First-principles data

formula  system  theory  remark  log10 of the net turnover frequency in s⁻¹ at 150 °C, neglecting competing reactions  log10 of the net turnover frequency in s⁻¹ at 250 °C, neglecting competing reactions  log10 of the net turnover frequency in s⁻¹ at 350 °C, neglecting competing reactions
amorphous HfO₂ with a surface F density of 6.7 nm⁻²  reaction Ru(EtCp)2 → Ru(EtCp)* + EtCp* (Ru(EtCp)2 = bis(ethylcyclopentadienyl)ruthenium) at a full inhibitor layer of aniline (bound by aniline → aniline*; 3.3 per nm²), 1.19 nm² periodic slab, gas held at 10 Pa  transition-state theory on rev-vdW-DF2//r2SCAN+rVV10  not checked against measurements; from a constrained structure, not a true saddle; one patch of a glass that a learned potential made; the final products' energy is unknown; the slab has a lower form; with estimated vibrations  -47.9  -39.0  -32.9